Computed values

Sr6Pt2Pd, (10-10) film, about 13 Å thick (on the ordered crystal's own axes) by DFT-PBEsol → vacuum work function 2.76 eV
Ni<sub>3</sub>Ge<sub>4</sub>(0 0 1) surface (#12), 14.0 Å thin film by DFT-PBEsol → vacuum work function 4.53 eV
Hf<sub>4</sub>TiSSe<sub>9</sub>, Va<sub>Hf</sub><sup>0</sup> (site 1 of 4) in a sheet, supercell size: 30 atoms by rSCAN (remark: doubtful) → vacuum work function 6.11 eV
YRuO4 (P21/c), (001) surface, 7.2 Å film by DFT-r2SCAN → vacuum work function 4.66 eV